Simulation summary

Mo-site-doped 2H-MoTe2 (P63/mmc) with an atomic ratio Sn/(Mo + Sn) of 4.17% (5.4×10²⁰ cm⁻³), layered bulk, neutral dopants in a periodic supercell, undoped r2SCAN+rVV10 lattice parameters, without SOC
functional: r2SCAN on r2SCAN+rVV10 geometries
remark: not checked against measurements
dopant-induced energy shift of the lowest level arising from conduction-band-edge splitting in the majority-spin channel: -0.307 eV
percentage spectral weight in the lowest-lying majority-spin level of the split conduction band bottom: 12 %
energy change from undoped to doped crystal for the second-lowest majority-spin sublevel of the conduction band minimum: -0.107 eV
spectral weight of level 2 (second-lowest in energy) of the split conduction band edge, majority spin: 13 %
majority-spin shift of the third-lowest conduction-band-edge sublevel upon doping: -0.033 eV
spectral weight of level 3 (third-lowest in energy) of the split conduction band edge, majority spin: 36 %

hydroxylated (-111)-oriented monoclinic HfO2 surface with 2.3 × 10¹⁴ terminal and 2.3 × 10¹⁴ bridging OH per cm², band of the antisymmetric Hf-O stretch of O bonded to three Hf and Mo (mixed with the Hf-O stretch of O bonded to Hf and Mo; Mo-O stretch of O bonded to three Hf and Mo; one mode per cell) at the reacting site before the step O-MoO2Cl* + H2O → O-MoO2(OH)* + HCl (earlier: MoO2Cl2 binds at O-H and loses Cl as HCl), simulation cell of 1.3 nm²
functional: r2SCAN+rVV10
remark: such values missed their lab check in r2SCAN+rVV10; less sure, as it couples to atoms that were held
harmonic frequency: 539 cm-1

Q³ α-cristobalite SiO2(101) surface (4.9 SiOH nm⁻²), band of the O-H stretch of weakly hydrogen-bonded OH bonded to Si (the higher in wavenumber of 2 such; one mode per cell) at the reacting site before the step O-HfI3* + H → O-HfI2* + HI (earlier: HfI4 binds at O-H and loses I as HI), simulation cell of 1.6 nm²
functional: r2SCAN+rVV10
average length of the stretching bonds: 0.966 Å
axial component of the bond's Cartesian interatomic force constant: 47.2 eV/Å²
H···I hydrogen-bond length: 2.76 Å

ordered Hf0.5Zr0.5O2 (space group Pc), W–Y defect pair (W_Hf–Y_Hf), polar orthorhombic phase, Hf and Zr in alternate (001) planes, charge 0, spin 1/2, about C1 symmetry, nucleus: Hf with 7 O at 2.08 to 2.22 Å, 3.75 Å from the atom with the most spin
functional: HSE
N↑ − N↓ in the atom's Voronoi cell: 0.002 electrons
d-orbital spin population in the atom's PAW sphere: 0.002 electrons

argutite (germanium oxide), As–vacancy defect pair (As_Ge–V_O), charge -1, atom: Ge with 5 O at 1.91 to 1.96 Å, 1.8 Å from the defect
functional: r2SCAN ΔSCF
remark: such values missed their lab check
EB(Ge 2p) − EB(Ge 2p, perfect crystal): -1.30 eV
Ge 2p BE shift due to initial-state effects, relative to the perfect lattice: -0.59 eV
final-state contribution to the Ge 2p core-level shift relative to the perfect crystal: -0.71 eV

aluminium nitride, Mg–Zn defect pair (Mg_Al–Zn_Al), charge -1, spin 1/2, about Cs symmetry, nucleus: Al with 4 N at 1.85 to 1.91 Å, 2.97 Å from the atom with the most spin
functional: r2SCAN on HSE06 geometries
remark: the isotropic part lacks core polarization
a_iso(²⁷Al): 2.30 MHz
²⁷Al dipolar hyperfine coupling b (A∥ = a_iso + 2b): 0.32 MHz

surface step RhCl(PF3)2* + Al* → Rh(PF3)2* + AlCl* on an Rh(211) slab carrying 5.6 preadsorbed Al atoms per nm², A = 1.78 nm²
functional: harmonic transition-state theory on rev-vdW-DF2
remark: this method missed its lab check on clean surfaces' barriers; an adsorbed state may be short-lived; it may split as it lands; may be too fast, as any rise to the separated fragments isn't counted
lg(kf/s⁻¹) at 200 °C, site-normalised, unit coverages: 12.7
lg(kf/s⁻¹) at 300 °C, site-normalised, unit coverages: 12.7
lg(kf/s⁻¹) at 400 °C, site-normalised, unit coverages: 12.7

bare Ir(111), gain peak (mostly the C-H stretch of CH3 bonded to N) in the infrared difference spectrum (after less before, reacting groups only, field normal to the surface, 20 cm-1 line width) of the step SiMe3* → SiMe2* + Me* (earlier: SiMe3(NMe2) dissociates at its bond to NMe2), 1.0 nm² cell
functional: r2SCAN+rVV10
remark: such values missed their lab check in r2SCAN+rVV10; the product may have lower forms
harmonic frequency: 3001 cm-1

β-gallia, Ca–N defect pair (Ca_Ga–N_O), charge +3, spin 1/2, on the O site with 3 Ga at a mean 1.91 Å and the Ga site with 6 O at a mean 2.00 Å, about C1 symmetry, nucleus: Ca with 5 O at 2.13 to 2.33 Å, part of the defect, 3.39 Å from the atom with the most spin
functional: PBEsol on HSE06 geometries
⁴³Ca nuclear quadrupole coupling constant: -8.15 MHz
N↑ − N↓ in the atom's Voronoi cell: 0.004 electrons

single Cu adatom on Ta(110) with 0.25 ML Bi substituted into the top layer
functional: r2SCAN+rVV10
remark: the adatom is metastable, as it's lower once it enters or rearranges the surface; probably depends on the cell's size; the added element's arrangement is assumed
energy change on exchange with a surface atom: -0.894 eV

α-aluminium oxide (space group R-3c), Bi replacing Al, charge -1, spin 1/2, about C3 symmetry, nucleus: O with 4 Al at 1.88 to 2.00 Å, 2.95 Å from the atom with the most spin, mean of 3 alike
functional: r2SCAN on HSE06 geometries
oxygen-17 quadrupole coupling constant (QCC): 2.24 MHz
N↑ − N↓ in the atom's Voronoi cell: 0.060 electrons

rhombohedral perovskite lanthanum aluminum oxide, O monovacancy, total magnetic moment 1 μB for q = +1 and 0 μB for q = 0
functional: DD-r2SCAN + one-dimensional multiphonon theory with HSE06 coupling
remark: such values missed their lab check badly, and real capture can be far faster
electron capture cross section by direct multiphonon emission at room temperature for the defect in charge state +1: 4.1e-15 cm²

bare Ge(100) in the p(2×2) buckled-dimer reconstruction, surface Ge atom (bonded to 3 Ge, and to Pt of the adsorbate; 0.4 Å below the adsorbate-free surface's top heavy atom) beside reacted Pt(MeCp)Me3 (split into C8H13Pt (on Ge) and CH3 (on Ge)), surface coverage 0.78 nm⁻²
functional: PBEsol ΔSCF on r2SCAN+rVV10 geometries
remark: its lab check passed, but had no case like this; a 3p hole stands in for the 3d one; other products may be lower
binding energy Eb of the germanium 3d5/2 level with respect to the vacuum level of the surface without adsorbates (calibrated to one measured line): 33.90 eV
ΔBE(Ge 3d5/2) vs. the substrate peak: 0.07 eV

a-Ga-Zn-O (cation ratio Ga:Zn = 5:1), O atom (neighbours Ga at 1.85 Å (which has 4 O), Ga at 1.87 Å (4 O), Zn at 2.00 Å (4 O); 2.5 Å from the defect) at an O vacancy holding one H (charge +1; as H on metal; the missing O was bonded to 2 Ga and 1 Zn; nearest metals Ga at 1.7 Å, Zn at 2.0 Å, Ga at 2.5 Å, Ga at 2.8 Å and Ga at 3.2 Å)
functional: r²SCAN
remark: not checked against measurements; a learned potential made the glass; without the cell's charged background, about 0.2 eV higher per unit of positive charge; with the core hole its sign may differ
initial-state contribution to the O 1s binding energy shift from the average over O atoms in the defect-free film: 0.50 eV
O 1s BE shift (initial state only, same atom, defective minus pristine): 0.50 eV

ceria (cerium(IV) oxide), interstitial Ni, growth conditions chosen to minimise the dopant's formation energy, Ni chemical potential 0 eV referenced to the element
functional: r2SCAN with HSE06 band edges
remark: a lower state may be missing; not checked against measurements
formation energy E_f of the defect with charge +3 for a Fermi level at the top of the valence band: -3.32 eV
formation energy E_f of the defect with charge +2 for a Fermi level at the top of the valence band: -2.45 eV
formation energy E_f of the defect with charge +1 for a Fermi level at the top of the valence band: -0.31 eV
formation energy E_f of the defect with charge 0 for a Fermi level at the top of the valence band: 2.83 eV
E_form (EF at midgap): 1.18 eV

In vacancy with 3 added H atoms near the amorphous HfO2/amorphous In2O3 interface, in the amorphous In2O3, 3.0 Å away from interface 1
functional: r²SCAN
remark: one site in one model; one charge is only metastable; the glass itself may hold the carrier; includes a wider rearrangement of the stack; the same calculation in HSE06 missed its lab check
(+4/+3) charge transition level above the VBM of amorphous In2O3: -0.30 eV